First-principles data

Compound & Case & Theory & Remark & Result \\
\hline
bare Ge(100), with buckled dimers (p(2×2)) & Cl atom (bonded to Ge of the surface) of the adsorbed product of the step AlCl3 → AlCl2* + Cl*, coverage 0.78 per nm² & HSE06 ΔSCF on r2SCAN+rVV10 geometries & its lab check passed, but had no case like this; the product may have lower forms & Cl 2p3/2 binding energy (referenced to the vacuum level of the adsorbate-free surface, calibrated to one measured line) 202.99 eV \\
α-cristobalite SiO$_2$(101) with a single-silanol density of 4.9 nm⁻² & band of the skeletal bend at C bonded to O and Ru (mixed with the skeletal bend at Ru bonded to two C and three O; the higher in wavenumber of 2 such; 2 modes per cell) at the reacting site after the step O-Ru(C5H5)(CO)2* + H2O → O-Ru(OH)(CO)2* + CpH (earlier: RuCpEt(CO)2 binds at O-H and loses Et as C2H6), 1.6 nm² cell & PBEsol & such values missed their lab check in r2SCAN+rVV10; the product may have lower forms & intensity-weighted mean harmonic frequency 547 cm-1 \\
Sb on Si's site near the interface of Si4O5N2 on Si(001) & 1.2 Å into the amorphous Si4O5N2 from interface 2, at a site bonded to 1 N + 3 O & r2SCAN & one site in one model; not converged with the cell's size; the same calculation in HSE06 missed its lab check & +1/0 trap level above the silicon valence band edge 0.52 eV; 0/-1 trap level above the silicon valence band edge 0.74 eV \\
clean β-Si$_3$N$_4$(0001) slab & C atom (in C11H22HfN3; bonded to 3 H and N; one of 6 alike) of reacted HfCp(NMe2)3 (split into C11H22HfN3 (on N and Si) and H (on N)), coverage 0.67 per nm² & r2SCAN ΔSCF on r2SCAN+rVV10 geometries & not checked against measurements; the surface is metastable, as it has a lower form; other products may be lower & binding-energy shift of the C 1s photoelectron line from that of C with 3 H and one N as bonded neighbours in the gaseous HfCp(NMe2)3 precursor 0.21 eV; initial-state component of the C 1s chemical shift with respect to C with one N and 3 H neighbours in cyclopentadienyl tris(dimethylamino)hafnium vapour 1.31 eV; relaxation contribution to the C 1s XPS chemical shift relative to carbon bonded to 3 H and one N in gas-phase tris(dimethylamido)cyclopentadienylhafnium -1.10 eV \\